Calculated properties

gas-phase reaction SiH3Br → SiH2Br + H
functional: a collision-limit estimate on r2SCAN-D4//PBE0-D3(BJ) with Lindemann falloff
remark: not checked against measurements
log10 of the upper limit to the rate constant in s⁻¹ at 300 °C in 100 Pa of N2: -18.8